Calculated properties

crystal; symmetry; system; method; remark; result
Ga4Se3S; P3m1; +3.6% shear strain between [11-20] and [0001]; HSE06@PBE; -; calculated Eg^dir 1.737 eV
Ba2Sr2MoRuO8; Amm2; +1% biaxial strain in the (001) plane; DFT-PBE; -; atomic volume 15.1 Å³ per atom
WNiAl₁₀; P312; -; DFT-PBEsol; -; atomic volume 15.0 Å³ per atom
Cu2InAlO4; P2/m; -; revTPSS; doubtful: it includes the strain energy of another functional's geometry; formation enthalpy -1.49 eV per atom
La3AgGeS7; P63; -2% biaxial strain in the (0001) plane; DFT-PBE; -; electron effective mass 0.91 m_0
Ru2PtPdSi4; Pm; -; DFT-PBE; -; formation enthalpy -0.64 eV per atom
Au₃Sn₂Sb₂; Cm; -; DFT-PBEsol; -; "calculated density 10.98 g/cm3; average nearest-neighbor distance ⟨dNN⟩ 2.838 Å; cell length a 13.16 Å; unit-cell parameter b 4.322 Å; c-axis length 6.142 Å; lattice angle β of the conventional cell 111.9 °"
CdCrSSe; R3m; -; DFT-PBEsol; -; atomic volume 18.7 Å³ per atom
SnPbSeTe; P4/mmm; -; DFT (LDA); -; formation enthalpy -0.33 eV per atom
Cr3S4-type Fe₃Se₄; -; opposite spins on successive (010) layers; DFT-r2SCAN; doubtful: it includes the strain energy of another functional's geometry; E − EFM (reference started ferromagnetic) -42.15 meV per Fe atom
In₆NBr₃; Fm-3m; cell parameters taken from Li₆NBr₃; DFT-PBEsol; -; "average nearest-neighbor distance ⟨dNN⟩ 2.308 Å; mean distance between the In site and its first-shell neighbors 2.059 Å"
Pb₄SnS₄Te; R3m; uniaxial strain ε = +4.5% along [010]; PET-OMat-S (machine-learned potential); -; "E_strain 7.870 meV per atom; σ_uniaxial (tensile > 0) 2.038 GPa"
Al2O3; Pbcn; -; DFT-PBE; -; reciprocal of the direction-averaged inverse hole effective mass 1.028 m_0
TiW₂NbO₈; P2/m; +1% (010) biaxial strain; DFT-PBEsol; -; "largest Ti–ligand distance in the first coordination shell 2.025 Å; strain perpendicular to the (010) plane -0.860 %"
In₄GaAs₅; Imm2; shear strain of +2.25% between the [010] and [100] directions; DFT-PBEsol; -; "E_strain 0.774 meV per atom; τ_shear 0.422 GPa"
PtNiSi₂; Pmc2₁; shear strain of +1.5% between the [100] and [010] directions; PET-OMAD-S (machine-learned potential); -; "E_strain 0.924 meV per atom; τ_shear 1.495 GPa"